DFT results

At the hybrid DFT (HSE06) level, Cs3TlV2Br9 (space group C2/m) shows a computed E_gap of 0.57 eV. According to r²SCAN+SOC, Ca2ZnAs2 (space group Cmc21) has a VB split-off energy of 0.24 eV, a spin-orbit-induced spin splitting in the valence band of 0.00 meV, a valence-band spin-splitting coefficient α of 0.15 eV Å and a conduction-band spin splitting of 0.00 meV. At the DFT (r2SCAN) level, Sc5GaSb2 (space group I4/mcm) shows a shortest Ga–Ga bond length of 2.84 angstrom, a shortest Sc–Sc bond length of 2.84 angstrom, a minimum Sc–Ga interatomic distance of 2.88 angstrom and a minimum Sc–Sb interatomic distance of 2.91 angstrom. According to r²SCAN+rVV10, CsLiTeI6 (space group P312) has a computed minimum direct band gap with spin-orbit coupling of 1.80 eV. According to DFT (r2SCAN), GeV4Se4S4 (space group F-43m) has a mean combined spin moment of each V atom and the polarization it induces of 1.53 Bohr magnetons. When MnPtSn (F-43m) is measured, the saturation moment per atom is 1.17 μB (C1b). At the r²SCAN+SOC level, C1b MnPtSn shows a spin magnetization of 0.77 T. At the r²SCAN+rVV10 shifted to the HSE06 gap level, KNaAuP (space group P21/m) shows a computed absorption onset relative to the band gap of 0.37 eV and a direct absorption edge (α = 10 μm⁻¹) of 1.67 eV. At the hybrid DFT (HSE06) level, C6H16Cl2GeN8 (space group C2/c) shows a computed E_gap of 4.37 eV.